{"compound": "H", "space_group": "P63/mmc", "system": "at 4 GPa", "method": "rVV10", "remark": "doubtful: two programs disagree under rVV10", "lowest zone-centre optic mode frequency (negative when imaginary) [cm^-1]": -233.9}
{"compound": "IrPdO4", "space_group": "Cmmm, No. 65", "system": "+2.25% biaxial strain in the (001) plane, other dimensions held", "method": "M06-SX", "magnetic moment per atom [Bohr magnetons per atom]": 0.18}